Simulation summary

Compound & Symmetry & System & Theory & Remark & Result \\
\hline
SrTiO$_3$ with the perovskite structure & - & (110) film at -0.5% biaxial strain, space group Cm, pseudocubic axes a ≤ b, single domain at 0 K and fixed strain & r2SCAN+rVV10 with PBEsol's Born charges and ε∞ & this method missed its lab check; functionals disagree on whether it's polar; seems to include a switch that may be irreversible; the cell is polar, so this may be a frozen ferroelectric's response; its symmetry isn't settled; r2SCAN+rVV10 missed a lab check of how strain shifts anatase's soft mode; omits the quantum motion that keeps real SrTiO3 non-polar & electric-field-induced polarisation at 1 MV/cm along the softer of the two film-normal directions 30.42 μC cm⁻²; out-of-plane W$_{st}$ at 1 MV/cm (softer field polarity) 5.60 J/cm³ \\
NH$_3$* + Cl* -> NH$_2$* + HCl* on Ni/Si-terminated NiSi (111) & - & - & rev-vdW-DF2 & not checked against measurements & ΔE$_r$ (each adsorbed species calculated separately) 1.41 eV \\
α-quartz silicon dioxide & P3$_2$21, No. 154 & Sn$_{\mathrm{Si}}$–H$_{\mathrm{i}}$ center, in the q = +1 charge state & DFT (r2SCAN) & - & Bader effective charge of an individual O atom at a distance of 3.2 Å from the defect center -1.61 e; Bader effective charge of an individual Si atom at a distance of 3.2 Å from the defect center 3.22 e; Bader effective charge of an individual O atom at a distance of 3.4 Å from the defect center -1.62 e; average Bader charge of 2 O atoms 3.5 Å from the defect center -1.61 e; Bader effective charge of an individual O atom at a distance of 3.7 Å from the defect center -1.62 e; average Bader charge of 2 Si atoms 3.9 Å from the defect center 3.23 e \\
MgCl2(10-14) & - & reaction Mg* + Cl* + H2(g) → MgH* + HCl(g) at a top Mg atom (originally bonded to 5 Cl), 1.56 nm² cell & ωB97M-V//r2SCAN+rVV10 & not checked against measurements & energy of reaction for ligand uptake 2.21 eV \\
gas-phase dissociative electron attachment e⁻ + Pt(MeCp)Me3 → PtMe3 + MeCp⁻ & - & - & ωB97M-V//ωB97X-D3(BJ) & not checked against measurements & reaction threshold energy from thermochemistry at 0 K 1.66 eV \\
cyclo-CCHCHCHCHCH adsorbed on Ir(111) & - & - & rev-vdW-DF2 & this method missed its lab check & E$_f$ (vs. CH$_4$(g), H$_2$(g)) 5.13 eV \\
LaF3(0001) & - & reaction La* + 3 F* + 3 CH3COOH(g) → La vacancy + La(CH3COO)3(g) + 3 HF(g) at a top La atom (originally bonded to 9 F), 1.33 nm² cell & ωB97M-V//r2SCAN+rVV10 & r2SCAN+rVV10 missed its lab check on which materials etch & ΔE$_{rxn}$ per atom removed (overall reaction) 6.11 eV \\
amorphous 1:3:6 indium-gallium-zinc oxide & - & In atom (neighbours O at 2.09, 2.19, 2.21, 2.26, 2.32 and 2.34 Å; nearest metal Zn at 3.00 Å; 5.55 Å from the defect) at an O vacancy (charge +1; the missing O was bonded to 1 In, 1 Ga and 1 Zn; nearest metals In at 2.1 Å, Ga at 2.2 Å, Zn at 2.4 Å, Zn at 3.2 Å and Ga at 3.2 Å) & HSE06 on r2SCAN geometries & a learned potential made the glass; it may ionize in a larger cell; this form is never the stable one in HSE06 & site-projected s spin magnetisation (PAW sphere) 0.007 electrons; p contribution to the atom's net spin in its projector augmented-wave (PAW) sphere 0.004 electrons; d-orbital spin population in the atom's PAW sphere 0.001 electrons \\
a-Si$_3$N$_4$ with an areal density of 4.3 per nm² for NH$_2$ and 4.3 per nm² for NH & - & reaction [C5H7O2]* + Hf(MeCp)2Me2 → Me* + [C5H7O2]Hf(MeCp)2Me (Hf(MeCp)2Me2 = dimethylbis(methylcyclopentadienyl)hafnium) at a full inhibitor layer of acetylacetone (enol) (bound by Hacac + NH2* → C5H7O2* + NH3; 3.4 per nm²), less one molecule per cell,, cell footprint 1.16 nm², gas pressure set to 10 Pa & transition-state theory on HSE06-D3(BJ)//r2SCAN+rVV10 & not checked against measurements; from a constrained structure, not a true saddle; its edge-sharing tetrahedra may be unusually reactive; one patch of a glass that a learned potential made; the final products' energy is unknown; the slab has a lower form; with estimated vibrations & log10(r$_{net}$ / s⁻¹) per site at 150 °C, competing reactions neglected -45.0; log10(r$_{net}$ / s⁻¹) per site at 250 °C, competing reactions neglected -37.1; log10(r$_{net}$ / s⁻¹) per site at 350 °C, competing reactions neglected -31.6 \\
reactant complex for gas-phase oxidative addition of HI to Rh(CH$_2$CHCH$_2$)(CO) to give RhH(CH$_2$CHCH$_2$)I(CO) & - & singlet state & r2SCAN-D4//ωB97X-D3(BJ) & not checked against measurements & enthalpy relative to the separated reactants at 298 K -87.1 kJ mol⁻¹ \\
fluorinated MgO(111), with 13.1 bridging F per nm² & - & Cl atom (bonded to Al; one of 3 alike) of intact adsorbed AlCl3, coverage 1.09 per nm² & HSE06 ΔSCF on r2SCAN+rVV10 geometries & not checked against measurements & Cl 2p3/2 CLS vs. Al-bonded Cl in gas-phase AlCl$_3$ -2.04 eV \\
amorphous TiO2 with 4.1 OH per nm² & - & reaction MoCl5 → MoCl4* + Cl* at a full inhibitor layer of aniline (bound by aniline + OH* → C6H6N* + H2O; 2.7 per nm²), less one molecule per cell,, 1.46 nm² cell, gas at 10 Pa & transition-state theory on optB88-vdW//r2SCAN+rVV10 & not checked against measurements; one patch of a glass that a learned potential made; the product can fall back, so it assumes a further step that takes 1 s; with estimated vibrations & log10(r$_{net}$ / s⁻¹) per site at 250 °C, competing reactions neglected -3.3; log10(r$_{net}$ / s⁻¹) per site at 400 °C, competing reactions neglected -3.9; log10(r$_{net}$ / s⁻¹) per site at 550 °C, competing reactions neglected -5.8 \\